Calculated properties

Formula; Case; Functional; Remark; Result
gas-phase ligand exchange TiHCpCl2 + AlH3 → TiH2CpCl + AlH2Cl; -; r2SCAN-D4//ωB97X-D3(BJ); not checked against measurements; reaction enthalpy ΔH_r (298 K) 35.0 kJ mol⁻¹
gas-phase protolysis SiH3N(CH3)2 + CH3CH(CH3)OH → SiH2(N(CH3)2)(OCH(CH3)2) + H2; -; CCSD(T)//ωB97X-D3(BJ); -; reaction enthalpy ΔH_r (298 K) -107.9 kJ mol⁻¹
gas-phase reaction between RhH(CO)4 and atomic Br yielding Rh(CO)4 and HBr by abstraction; -; r2SCAN-D4//ωB97X-D3(BJ); the same calculation in ωB97M-V missed its lab check on transition metals' reaction enthalpies; reaction enthalpy ΔH_r (298 K) -86.5 kJ mol⁻¹
gas-phase ligand exchange Cu(acac)2 + SiH(CH3)3 → CuH(acac) + Si(CH3)3(OC(CH3)(CHC(CH3)(O))); acac: acetylacetonate; PBE0-D3(BJ)//ωB97X-D3(BJ); not checked against measurements; reaction enthalpy ΔH_r (298 K) 99.6 kJ mol⁻¹
bimolecular gas-phase exchange RhCl(CO)2 + Ga(CH3)3 → Rh(CH3)(CO)2 + Ga(CH3)2Cl; -; ωB97M-V//ωB97X-D3(BJ); not checked against measurements; "reaction enthalpy ΔH_r (298 K) -11.6 kJ mol⁻¹; reaction Gibbs energy Δ_rG at 100 °C and 1 bar -14.4 kJ mol⁻¹; reaction Gibbs energy Δ_rG at 200 °C and 1 bar -15.3 kJ mol⁻¹; reaction Gibbs energy Δ_rG at 300 °C and 1 bar -16.2 kJ mol⁻¹; reaction Gibbs energy Δ_rG at 400 °C and 1 bar -17.1 kJ mol⁻¹"
Rh(C2H4)2(acac) + SiH2Cl2 → RhH(SiHCl2)(C2H4)2(acac) (gas phase, oxidative addition); acac: acetylacetonate; PW6B95-D3(BJ)//ωB97X-D3(BJ); "the same calculation in ωB97M-V missed its lab check on transition metals' reaction enthalpies; a species has a lower, rearranged form"; reaction enthalpy ΔH_r (298 K) -22.8 kJ mol⁻¹
the gas-phase protolysis ScBr3 + CH3SH → Sc(CH3S)Br2 + HBr; -; CCSD(T)//ωB97X-D3(BJ); the same calculation in ωB97M-V missed its lab check on transition metals' reaction enthalpies; reaction enthalpy ΔH_r (298 K) 70.3 kJ mol⁻¹
protonolysis reaction RuCl3I(g) + HI(g) → RuCl2I2(g) + HCl(g); -; CCSD(T)//ωB97X-D3(BJ); "the same calculation in ωB97M-V missed its lab check on transition metals' reaction enthalpies; a ground state's spin is unsure"; reaction enthalpy ΔH_r (298 K) -48.0 kJ mol⁻¹
gas-phase ligand exchange Nb(N(CH3)2)5 + AlH(CH3)2 → NbH(N(CH3)2)4 + Al(N(CH3)2)(CH3)2; -; PBE0-D3(BJ)//ωB97X-D3(BJ); not checked against measurements; reaction enthalpy ΔH_r (298 K) -39.3 kJ mol⁻¹
bimolecular gas-phase exchange WH3Cl2 + SiH4 → WH4Cl + SiH3Cl; -; r2SCAN-D4//ωB97X-D3(BJ); "not checked against measurements; strong spin-orbit coupling is left out"; reaction enthalpy ΔH_r (298 K) 69.4 kJ mol⁻¹
the gas-phase ligand exchange Al(CH3)2Cl + SiCl(CH3)3 → Al(CH3)Cl2 + Si(CH3)4; -; PBE0-D3(BJ)//ωB97X-D3(BJ); not checked against measurements; reaction enthalpy ΔH_r (298 K) -42.0 kJ mol⁻¹
gas-phase reaction Sc(N(CH3)2)3 + Cl → Sc(CH3NCH2)(N(CH3)2)2 + HCl; -; PW6B95-D3(BJ)//ωB97X-D3(BJ); the same calculation in ωB97M-V missed its lab check on transition metals' reaction enthalpies; reaction enthalpy ΔH_r (298 K) -97.5 kJ mol⁻¹
bimolecular gas-phase exchange SiHCl3 + SiF4 → SiHCl2F + SiClF3; -; PBE0-D3(BJ)//ωB97X-D3(BJ); not checked against measurements; reaction enthalpy ΔH_r (298 K) 6.5 kJ mol⁻¹
protonolysis reaction WO(NH2)3F(g) + NH3(g) → WO(NH2)4(g) + HF(g); -; CCSD(T)//ωB97X-D3(BJ); the same calculation in ωB97M-V missed its lab check on transition metals' reaction enthalpies; reaction enthalpy ΔH_r (298 K) 108.9 kJ mol⁻¹
gas-phase reaction Pt(CH3)2(COD) + SiH(CH3)3 → PtH(CH3)(COD) + Si(CH3)4; cod: 1,5-cyclooctadiene; r2SCAN-D4//ωB97X-D3(BJ); not checked against measurements; reaction enthalpy ΔH_r (298 K) -41.1 kJ mol⁻¹
the gas-phase abstraction Rh(Me-amd)(CO)2 + O → Rh(CH3NC(CH2)NCH3)(CO)2 + OH; Me-amd: N,N'-dimethylacetamidinate; ωB97M-V//ωB97X-D3(BJ); this method missed its lab check on transition metals' reaction enthalpies; "reaction enthalpy ΔH_r (298 K) -25.3 kJ mol⁻¹; reaction Gibbs energy Δ_rG at 100 °C and 1 bar -33.4 kJ mol⁻¹; reaction Gibbs energy Δ_rG at 200 °C and 1 bar -36.2 kJ mol⁻¹; reaction Gibbs energy Δ_rG at 300 °C and 1 bar -39.2 kJ mol⁻¹; reaction Gibbs energy Δ_rG at 400 °C and 1 bar -42.4 kJ mol⁻¹"